According to r²SCAN, a P-on-S substitution (P_{S}) (site 1 of 3) in wurtz-stannite SnCdCu2S4 (1 in every 16 substituted) has a substitution energy E_sub of 1.30 eV.
According to HSE03, the (0 1 0) face of monoclinic NiPt2Ru3 (space group Cm, #8) (6.8 Å thick) (remark: doubtful: it includes the strain energy of another functional's geometry) has a surface energy γ of 2.19 J/m².
At the r2SCAN+D3(BJ) level, a sheet of Mo3S2Se3Te (space group Cm) (1 layer) shows a CBM effective mass of 0.53 m0.
According to HSEsol, the (1 0 0) face of tetragonal Ir2Nb2Mg (space group P4/mbm, #127) (15.3 Å thick) has a density of states within about 0.2 eV of the Fermi energy of 0.605 states/eV per atom.
According to r2SCAN+D3(BJ), a sheet of Hf2SnS6 (space group P-31m) (3 layers) has a hole effective mass mh* harmonically averaged over directions of 2.265 m0.
At the GGA-PBEsol level, a (001)-cut slab of Ni2Fe (thickness: approx. 9 Å) shows a magnetic moment of 1.37 μB per atom.
At the BEEF-vdW level, a (100) film of RuIn3 (about 7 Å thick) shows a WF of 4.20 eV.
At the PBEsol+DMFT level, a Fe-on-Pt substitution (Fe_{Pt}) in hexagonal Sn3Pt2 (space group P6_3/mmc, #194) (25% Fe substitution) shows a long-time d-shell moment in the paramagnet (maximum over sites) of 1.317 μB and a maximum short-time (τ = 0) d-shell moment of 2.059 μB.